GaSnTe [R-3m, #166], free-standing 2D crystal, 1-layer-thick film by HSE06+D3(BJ) (remark: doubtful: it includes the strain energy of another functional's geometry) => energy of formation -0.1 eV/atom
PbCd2Se3 [C2/c, #15] by r2SCAN meta-GGA => energy of formation -0.7 eV/atom
Mo3VSe7Te [Cm, #8], free-standing 2D crystal, 1-layer-thick film by r²SCAN+D3(BJ) => energy of formation -0.6 eV/atom
Cd5SSe4 [I-4m2, #119] by r²SCAN+rVV10 => energy of formation -0.7 eV/atom
AgSbSe3 [C2/m] by MS1 (remark: doubtful: it includes the strain energy of another functional's geometry) => energy of formation -0.1 eV/atom
Ca8Pd6CuAg [Fmm2] by DFT (PBEsol) => energy of formation -0.5 eV/atom
LaYO3 [P6/mmm, #191] by SevenNet-0 (machine-learned potential) => energy of formation -3.3 eV/atom
AgCu9 [C2/m, #12] by optPBE-vdW (remark: doubtful: it includes the strain energy of another functional's geometry) => energy of formation 0.1 eV/atom
Cs3BP2 [C2/c] by r2SCAN meta-GGA => energy of formation -0.6 eV/atom
Nb2SnPb3 [Fdd2] by PET-MAD-S 1.6 (machine-learned potential) => energy of formation 0.0 eV/atom
Mo8Rh4AlNi3 [I4/mmm, #139] by HSE06 hybrid DFT (remark: doubtful: it includes the strain energy of another functional's geometry) => energy of formation 0.0 eV/atom
PdAg3 [P63/mmc, #194] by DFT (PBEsol) => energy of formation 0.0 eV/atom
Sr3CaPd4Ag4 [Pmm2, #25] by r2SCAN meta-GGA => energy of formation -0.5 eV/atom
LaC8 [P6/mmm, #191] by DFT (PBEsol) => energy of formation -0.1 eV/atom
Sb2STe2 [R-3m], sheet, 1 layer by PET-OMat-S (machine-learned potential) (remark: doubtful: it includes the strain energy of another functional's geometry) => energy of formation -0.2 eV/atom
Sn2SSe3 [Pmn21, #31] by PBEsol+D3 (remark: doubtful: it includes the strain energy of another functional's geometry) => energy of formation -0.4 eV/atom